Simulation summary

Q: What does PBEsol give for neutral antisite Rh on the vanadium sublattice (Rh_V) in Rh₃V in P6₃/mmc (24-atom cell, V-rich)?
A: The E_f is 2.26 eV.

Task: estimate the PBEsol result for a Mo-for-Al substitution (Mo_Al) in A15 AlV₃ (1 in 8).
Answer: substitution energy 0.01 eV